Simulation summary

Compound; Symmetry; System; Method; Remark; Result
an O vacancy near the interface of Al2O3 on Ge(001); -; 3.5 Å into the amorphous Al2O3 from interface 1, the upper (001) face of Ge against Al2O3, at a site bonded to 3 Al, Fermi level at the VBM of Ge, against O2 molecules; HISS; "one site in one model; not checked against measurements"; "formation energy, charge state +1 5.96 eV; formation energy, charge state 0 6.87 eV"
amorphous In-Ga-Zn-O (In:Ga:Zn = 1:3:6); -; O atom (bonded to 2 Ga and 2 Zn at 1.92 to 2.03 Å), defect-free, quenched sample 3; r²SCAN with semicore states; "such values missed their lab check; a learned potential made the glass"; nuclear quadrupole coupling constant C_Q of ¹⁷O -1.96 MHz
non-crystalline SiO₂ carrying 4.1 OH per nm² of surface; -; "Cl atom (in a molecule with no bond to the surface; bonded to 3 F) of intact adsorbed ClF3, coverage 0.69 per nm²"; r²SCAN+rVV10; "one small patch, and a learned potential made the glass; the surface is metastable, as it has a lower form"; "d_min(Cl–F) 1.62 angstrom; d_max(Cl–F) 1.80 angstrom; height above the topmost non-hydrogen atom of the adsorbate-free surface -0.6 angstrom"
TiN; Fm3̄m; in shear on (001) along [100], other stresses relaxed; DFT-r2SCAN; not checked against measurements; γ_eng at τ_peak 28 %
non-crystalline Al₂O₃ with 7.2 surface OH groups per square nanometer; -; "tricarbonyl(trimethylenemethane)ruthenium adsorbed on a full inhibitor layer of acetylacetone (enol) (bound by Hacac + OH* → C5H7O2* + H2O; 3.6 per nm²), 1.11 nm² cell"; optB88-vdW//r²SCAN+rVV10; "not checked against measurements; one patch of a glass that a learned potential made; the slab has a lower form"; energy of molecular adsorption, with negative values meaning bound -0.73 eV
HfSi; Pnma; (101) facet, outer planes as cut: Hf/HfSi/Si/Si at depths of 0.0/1.1/1.5/2.3 Å, axes: 6.9 × 3.8 × 5.2 Å; rev-vdW-DF2; not checked against measurements; surface formation energy 2.6 J/m^2
amorphous In-Ga-Zn-O (In:Ga:Zn = 3:1:2); -; O atom (neighbours Ga at 1.91 Å (which has 4 O), Zn at 2.00 Å (4 O), Zn at 2.07 Å (4 O), In at 2.27 Å (5 O)), defect-free, quenched sample 3, rearranged to a lower form, 1 eV broadening, energy scale calibrated to ZnO's measured peak; r²SCAN with a full core hole; "such values missed their lab check; a learned potential made the glass"; "photon energy at which the O K-edge absorption cross section first reaches 0.25 Mb 532.24 eV; O K-edge absorption centroid position in the 528–548 eV window 538.23 eV; O K-edge XAS peak position (1st of 3 peaks) 533.7 eV; O K-edge NEXAFS peak energy (2nd peak out of 3) 536.8 eV; photon energy at the 3rd of 3 O K-edge absorption maxima 540.6 eV"
surface reaction CH₂OH_ads → CHOH_ads + H_ads on single-crystal Rh(111); -; -; RPBE//rev-vdW-DF2; not checked against measurements; reaction energy with each species adsorbed separately -0.21 eV
Si; -; point defect S_Si, charge +1, spin 1/2, about C3v symmetry, nucleus: Si with 4 Si at 2.35 to 2.37 Å, 3.77 Å from the atom with the most spin, mean of 6 alike; r²SCAN on HSE06 geometries; the isotropic part lacks core polarization; "²⁹Si isotropic hyperfine coupling constant -11.0 MHz; silicon-29 dipolar hyperfine coupling constant (A∥ − A_iso)/2 -0.68 MHz"
Mo(110), with half a layer of O in threefold hollows (2×1); -; "O atom (in C8H10O2Ru; bonded to C, and to 2 Mo of the surface) of reacted tricarbonyl(2,3-dimethylbutadiene)ruthenium (split into C8H10O2Ru (on Mo and O) and CO (on Mo)), coverage 0.89 per nm²"; r²SCAN ΔSCF on r²SCAN+rVV10 geometries; "its lab check passed, but had no case like this; other products may be lower"; EB(O 1s) (EF = 0, calibrated to one experimental line) 531.66 eV
cyclo[CH2CH2CH2CHCHCH] adsorbed on W(110); -; -; optB88-vdW//rev-vdW-DF2; the same calculation in rev-vdW-DF2 missed its lab check; E_form using CH₄ gas and H₂ gas as references 3.80 eV
gas-phase dissociative electron attachment e⁻ + MoMe(CO)3 → Mo(CO)3⁻ + CH3; -; -; ωB97M-V//ωB97X-D3(BJ); "not checked against measurements; unsure, as CCSD(T) disagrees"; thermochemical threshold at 0 K 0.68 eV
otherwise uncovered Si₀.₅Ge₀.₅(001)-2×1, commensurate with the silicon lattice at −2.0% strain; -; "reaction SiH2CH3* → SiH2* + CH3* (decomposition of an adsorbed fragment; the group's CH3 moves to a surface Si atom that is three or more bonds from its site, and its Si atom bonds to a surface Ge atom that is two bonds from its site) at the two atoms of one dimer (Si-SiH2CH3 and Si-H), 2.36 nm² cell"; r²SCAN+rVV10; "not checked against measurements; one random arrangement of the alloy"; reaction energy for forming the product at the most favorable site found -0.67 eV
gas-phase reaction MoOCl4 + NH3 → MoOCl3(NH2) + HCl; -; -; transition-state theory on ωB97M-V; "not checked against measurements; the barrier from the reactants' complex may be much higher"; "log10 of the rate per molecule in s⁻¹ at a co-reactant partial pressure of 100 Pa and 200 °C -4.9; log10 of the rate per molecule in s⁻¹ at a co-reactant partial pressure of 100 Pa and 300 °C -3.6; log10 of the rate per molecule in s⁻¹ at a co-reactant partial pressure of 100 Pa and 400 °C -2.7"
Cu2O(100) with 5.6 bridging OH per nm² (a model of copper's native oxide); -; reaction Hf(MeCp)2Me(OMe) → Hf(MeCp)2(OMe)* + Me* (Hf(MeCp)2Me(OMe) = methoxo(methyl)bis(methylcyclopentadienyl)hafnium), 1.43 nm² cell; optB88-vdW//r²SCAN+rVV10; r2SCAN+rVV10 missed its lab check on barriers; "ETS − EIS, with the adsorbed state as initial state (IS) 1.22 eV; ΔETS (vs. separated reactants) -0.02 eV"
(Al_Zr, V_O) defect pair at the 180° domain wall parallel to (100) in the polar orthorhombic Pca2₁ phase of ZrO₂; -; with the tetragonal pattern reversed and the polar layers in register, charge +1, defect at (0, 0, 0) and (-0.25, -0.25, 0.25) of the non-polar parent's cell, 3-fold O site, one defect per 51 Å² of wall; HSE06 on r²SCAN+rVV10 geometries; "not checked against measurements; uncorrected for its images' field, which can attract the wall"; magnitude of the defect energy difference between the two domains 0.013 eV
aqueous Si-N scission with H₃PO₄ as the etching species (Si(OH)₃-NHSi(CH₃)₃ cluster for SiCN); -; 3 further explicit waters, etchant at 1 mol/L, associative path; B3LYP-D4/C-PCM; "this method missed its lab check; ωB97M-V's Si-N barriers are far below those from measured etch rates"; Gibbs free energy at 25 °C of the upper point relative to the lower point (points taken from the ωB97M-V barrier) 16.6 kJ mol⁻¹
amorphous InGaZnO4 with 6.9 OH per nm²; -; Cl atom (bonded to Si) of intact adsorbed SiH2Cl2, coverage 0.86 per nm²; r²SCAN ΔSCF on r²SCAN+rVV10 geometries; "its lab check passed, but had no case like this; one small patch, and a learned potential made the glass; the surface is metastable, as it has a lower form; at best metastable, as a reacted form is lower"; Cl 2p3/2 XPS binding energy referred to the vacuum level of the surface before adsorption and calibrated to a single measured peak 204.49 eV
cerium-doped Hf₀.₅Zr₀.₅O₂ in the polar Pca2_1 phase, Ce on 6.25% of cation sites; -; (111) film at +1% biaxial strain, one quasi-random Hf15Zr15Ce2O64 cell, uniform polarization reversal through the tetragonal structure; DFT-PBEsol; "the same calculation in r2SCAN+rVV10 missed its lab check; real films switch at far lower fields"; "Ec,int from the path's maximum slope, forward direction 11.0 MV/cm; intrinsic coercive field from the maximum slope of the switching path, backward 10.6 MV/cm"
gas-phase dissociation BCl3(PMe3)⁺ (in loosely held pieces) → BCl3⁺ + PMe3; -; -; ωB97M-V//ωB97X-D3(BJ); not checked against measurements; D(0 K) 3.87 eV
CoSi2; -; (331) surface, fluorite structure, unreconstructed, terrace ending in a whole Si-Co-Si layer, vicinal to (111), lowest-energy edge termination in PBEsol at midway chemical potentials, whose least coordinated atom is Co with 6 neighbours, stoichiometric; RPBE on rescaled PBEsol geometries; not checked against measurements; surface formation energy 1.5 J/m^2
Si-O bond breaking by H₂F₃⁻(aq) in SiO₂ modeled as a Si(OH)₃-OSiH₃ cluster; -; 3 further explicit waters, etchant at 1 mol/L, associative path; PBE0-D3(BJ)/SMD//B3LYP-D4; this method missed its lab check; "relative Gibbs energy of intermediate 3 (adduct, 25 °C, separated reactants = 0) 42.7 kJ mol⁻¹; G(product complex) − G(separated reactants) at 25 °C 5.2 kJ mol⁻¹"
amorphous Al2O3 on bixbyite In2O3(001); -; "added F atom (bonded to 2 In at 2.10 to 2.38 Å with an angle of 100°; 0.3 Å into the bixbyite In2O3 from the interface) at an O vacancy with added 2 F (charge 0; 0.8 Å into the amorphous Al2O3 from the interface) in a stack"; r²SCAN ΔSCF on HSE06 geometries; "atoms' shifts narrowly missed their lab check; one small model of the interface; includes a wider rearrangement of the stack"; core-level F 1s binding energy (from the valence band maximum of bixbyite In2O3, calibrated to one measured line) 682.12 eV
GaAs model cluster GaCl₂(H₂O)-AsH₂ at the second intermediate of its gallium–arsenic bond cleavage by HF in aqueous medium; -; "3 further explicit waters, etchant at 1 mol/L, a path on which the metal first binds the new group; at this point: with the bond whole and a new group other than water on the metal"; ωB97M-V/SMD//B3LYP-D4; -; "bond order (Wiberg) of the Ga–As linkage to the departing fragment 0.53; IAO charge on the central Ga atom 0.93 e; IAO charge q(As) of the leaving atom 0.34 e; Wiberg bond index of the newly formed Ga–F bond 0.48"